Calculated properties

Compound, Case, Functional, Remark, Result
HfO2/SiO2/Si0.5Ge0.5(001) (channel strained to Si), model's 42 O atoms bonded to three Hf in the amorphous HfO2 in a stack, PBEsol on HSE06 geometries, atoms' shifts narrowly missed their lab check; one small model of the interface; the alloy is an ordered stand-in; includes this model's interface dipole, "mean ΔEB(O 1s) (initial state, relative to mean EB inside amorphous SiO2 on the channel top surface) -0.10 eV; lowest O 1s binding energy shift in the initial-state approximation with respect to the average line position within the amorphous SiO2 on top of the channel -0.53 eV; highest O 1s binding energy shift neglecting final-state effects, measured from the average line inside the amorphous SiO2 atop the channel 0.44 eV"
amorphous In-Ga-O with In:Ga = 2:1, "12 non-hydroxyl O atoms (those within 4 Å of the defect) at interstitial H (charge -1; as a hydroxyl; nearest metals Ga at 2.4 Å, In at 2.6 Å, Ga at 2.8 Å, In at 3.0 Å and In at 3.1 Å)", r2SCAN, "not checked against measurements; a learned potential made the glass; metals trap two of the electrons, and in HSE06 such forms are almost never as stable as charge +1; without the cell's charged background, about 0.2 eV higher per unit of positive charge", "average O 1s XPS binding-energy shift (initial-state approximation, referenced to the same atoms without the defect) -0.24 eV"